Simulation summary

According to r²SCAN+rVV10, the L12 AlFe3(111) surface (10.4 Å slab) (remark: doubtful: it includes the strain energy of another functional's geometry) has a surface energy of 2.49 J/m2.
According to PET-OMat-S (machine-learned potential), the (001) surface of Co3B [Pnma] (6.5 Å film) has a surface energy of 2.67 J/m2.
According to PBEsol, the tetragonal CaC2(110) surface (10.8 Å slab) has a surface energy of 0.43 J/m2.
According to PET-OMat-S (machine-learned potential), the ordered In0.25Ga0.25Al0.5P(010) surface [Cm, No. 8] (3.9 Å slab) has a surface energy of 0.60 J/m2.
At the PET-OMat-S (machine-learned potential) level, the ordered Sc0.5Ga0.5N(11-20) surface [P3m1, No. 156] (5.1 Å slab) shows a surface energy of 1.43 J/m2.
At the PBE level, the (11-20) surface of GaAlO3 [R3c] (4.9 Å film) shows a surface energy of 1.48 J/m2.
According to PBE, the (001) surface of monoclinic ZrO2 [P21/c] (5.2 Å film) (remark: doubtful: it includes the strain energy of another functional's geometry) has a surface energy of 1.08 J/m2. When ZrO2 (monoclinic, P21/c) is measured, the mean surface energy is 1.9 J/m² (surface enthalpy, derived from experimental data).
At the PBEsol level, the (0001) surface of 4H-Au [P63/mmc] (7.2 Å film) shows a surface energy of 0.95 J/m2. Measurements on Au (Fm-3m) find a mean surface energy of 1.41 J/m² (near melting point).